Calculations on MgHfRuRh (F-43m) with DFT (r2SCAN) yield an interband ε2 (3 eV) of 11 and an interband ε2 (5 eV) of 15.

With DFT (r2SCAN), we obtain for La4ScMg3 (P4/mmm) an interband ε2 (3 eV) of 11 and an interband ε2 (5 eV) of 3.7.

With DFT (r2SCAN), we obtain for Nb4AgAu5 (P4/mmm) an interband ε2 (0.5 eV) of 85, an interband ε2 (0.75 eV) of 56, an interband ε2 (1 eV) of 36, an interband ε2 (1.25 eV) of 33, an interband ε2 (1.5 eV) of 26 and an interband ε2 (2 eV) of 17.

Calculations on WRh8 (I4/mmm) with DFT (r2SCAN) yield an interband ε2 (0.5 eV) of 200, an interband ε2 (0.75 eV) of 103, an interband ε2 (1 eV) of 69, an interband ε2 (1.25 eV) of 62, an interband ε2 (1.5 eV) of 51 and an interband ε2 (2 eV) of 42.

Calculations on Nb6OsPt (Pm-3) with DFT (r2SCAN) yield an interband ε2 (3 eV) of 20 and an interband ε2 (5 eV) of 13.

Calculations on Rh6Ga5Si (Immm) with DFT (r2SCAN) yield an interband ε2 (0.5 eV) of 27, an interband ε2 (0.75 eV) of 17, an interband ε2 (1 eV) of 15, an interband ε2 (1.25 eV) of 16, an interband ε2 (1.5 eV) of 14 and an interband ε2 (2 eV) of 14.

Calculations on CuV4S8 (F-43m) with DFT (r2SCAN) yield an interband ε2 (3 eV) of 8.5 and an interband ε2 (5 eV) of 8.2.

With DFT (r2SCAN), we obtain for Pd4CuAgAu2 (P4/mmm) an interband ε2 (3 eV) of 11 and an interband ε2 (5 eV) of 5.2.

Calculations on La6IrPd5 (Immm) with DFT (r2SCAN) yield an interband ε2 (3 eV) of 10 and an interband ε2 (5 eV) of 11.

With DFT (r2SCAN), we obtain for SrSc2Zn9 (R-3m) an interband ε2 (0.5 eV) of 102, an interband ε2 (0.75 eV) of 65, an interband ε2 (1 eV) of 40, an interband ε2 (1.25 eV) of 27, an interband ε2 (1.5 eV) of 18 and an interband ε2 (2 eV) of 9.1.

With DFT (r2SCAN), we obtain for ZrSiAs (P4/nmm) an interband ε2 (3 eV) of 19 and an interband ε2 (5 eV) of 15.

With DFT (r2SCAN), we obtain for TiNb4B6 (Cmmm) an interband ε2 (3 eV) of 16 and an interband ε2 (5 eV) of 14.